Calculated properties

When HgCd4STe4 (space group R3m) (+0.8% biaxial strain in the (0001) plane) is calculated with r2SCAN meta-GGA, the ε_⊥ (normal to the (0001) plane) is -0.652 %.

When HgHfF6 (space group R-3) is calculated with r2SCAN meta-GGA (remark: doubtful: it relaxed to a cell whose proportions differ from the given one's by over 8%), the E_form is -3.11 eV atom⁻¹.

We ran LAK on CoNi2Zn3 (space group P4/mmm) and found that its DOS near E_F (about ±0.2 eV) is 0.427 states/eV per atom.

We ran PET-MAD-S 1.6 (machine-learned potential) on ZrNbAlC (space group P-6m2) and found that its arithmetic mean of the Voigt and Reuss shear moduli is 101.0 GPa, its Young's modulus (Voigt–Reuss–Hill average) is 244.9 GPa, its elastic constant C11 is 270.6 GPa, its elastic constant C12 is 57.30 GPa, its elastic constant C13 is 96.62 GPa and its elastic constant C33 is 232.3 GPa.

We ran HSE06 hybrid DFT on SrAl2HfO6 (space group R3) and found that its cell volume per atom is 10.5 Å³/atom.

We ran r2SCAN meta-GGA on zinc-blende BeSe (space group F-43m) (+1.6% biaxial strain in the (110) plane) and found that its strain energy per atom is 4.847 meV/atom and its ⟨σ_∥⟩ (tension positive) is 2.818 GPa.

When LiZrRhSn (space group F-43m) is calculated with GGA-PBEsol, the calculated energy gap is 1.36 eV.

When Ti5CuAl4 (space group P4/mmm) is calculated with r2SCAN meta-GGA, the ρ(300 K) is 24.2 micro-ohm cm.

When MgAl2HfO6 (space group R3) is calculated with MACE-MPA-0 (machine-learned potential), the arithmetic mean of the Voigt and Reuss shear moduli is 93.02 GPa, the Young's modulus (Voigt–Reuss–Hill average) is 235.6 GPa, the elastic constant C11 is 337.1 GPa, the elastic constant C12 is 139.7 GPa, the elastic constant C13 is 82.04 GPa and the elastic constant C33 is 259.0 GPa.

We ran GGA-PBEsol on MnNi5P (space group P4/mmm) and found that its net magnetic moment μ is 0.60 Bohr magnetons per atom.

We ran PET-OMat-S (machine-learned potential) on ScHfZr3 (space group Cm) (+2.4% (001) biaxial strain) and found that its strain energy per atom is 9.277 meV/atom and its ⟨σ_∥⟩ (tension positive) is 2.623 GPa.

We ran DFT-LDA on InGa4AlP6 (space group P3m1) and found that its cell volume per atom is 20.8 Å³/atom.

We ran r2SCAN meta-GGA on ScPt2Zn (space group I4/mmm) ([100] axis strained by -2.25%, remaining dimensions unchanged) and found that its mean nearest-neighbour distance is 2.729 Å, its distance from zinc to the closest atom in its first coordination shell is 2.726 Å and its longest Zn–neighbour distance in the first coordination sphere is 2.869 Å.

When ScVB4 (space group P6/mmm) is calculated with PET-OMAD-S (machine-learned potential), the cell volume per atom is 8.6 Å³/atom.

When Li2O (space group P42/mnm) ([100] axis strained uniaxially by +1.5%) is calculated with PBEsol+D3(BJ), the strain energy per atom is -0.095 meV/atom and the stress along the uniaxial loading direction (positive for tension) is -0.758 GPa.

When InTe (space group Fm-3m) is calculated with DFT-LDA, the DOS near E_F (about ±0.2 eV) is 0.434 states/eV per atom and the average Fermi velocity is 10.68 10⁵ m/s.

When InB3N4 (space group P-4m2) is calculated with GFN1-xTB (tight binding), the bulk modulus B_0 is 246 GPa.

We ran GGA-PBEsol on Co2Fe3 (space group C2/m) (-1.2% (001) biaxial strain) and found that its net magnetic moment μ is 2.21 Bohr magnetons per atom.

We ran DFT-LDA on Au5Tl (space group Cmmm) and found that its E_form is 0.06 eV atom⁻¹.

We ran HISS on Cu2HgPbS2Te2 (space group Fmm2) and found that its cell volume per atom is 26.1 Å³/atom.

When Mg8Sr3Er (space group P-4m2) is calculated with r2SCAN meta-GGA, the net magnetic moment μ is 0.23 Bohr magnetons per atom.

We ran HISS on Fr2KScI6 (space group Fm-3m) (in the unit cell of Fr2KYI6) and found that its calculated direct gap E_g,dir is 4.033 eV.

When SrCo3Ga2 (space group P6/mmm) is calculated with HSE06 hybrid DFT (remark: doubtful), the lowest ω_opt(Γ) (< 0 if imaginary) is 82.61 cm⁻¹.

We ran r2SCAN meta-GGA on BeCd4Se3Te2 (space group Imm2) and found that its lowest ω_opt(Γ) (< 0 if imaginary) is 28.23 cm⁻¹.